Simulation summary

| crystal | symmetry | theory | remark | energy relative to the Imm2 structure [meV/atom] |
|---|---|---|---|---|
| MgZn2O3 | Immm | LAK | doubtful: it includes the strain energy of another functional's geometry | 70.64 |
| Al2SSe2 | C2/m | LDA | doubtful: it includes the strain energy of another functional's geometry | 2.05 |